Task: estimate the GGA-PBEsol result for Ga2Al3PSb3As [C2] (remark: doubtful: it relaxed to a cell whose proportions differ from the given one's by over 8%).
Answer: conduction-band effective mass 0.08 mₑ

Q: What does r2SCAN+rVV10 give for a neutral Ag vacancy (site 2 of 4) in intermetallic Ag5Cu3 [Cm] (supercell size: 32 atoms, chemical potential limit: Cu-rich)?
A: The formation energy E_f is 1.17 eV.